formula	space group	theory	conduction-band Fröhlich electron–phonon coupling constant	conduction-band polaron binding energy [meV]	hole–LO-phonon Fröhlich coupling αh	Eb (hole polaron) [meV]	effective LO phonon energy ħω_LO [meV]
Bi6O12Se	No. 148	r2SCAN	3.09	170	2.93	162	53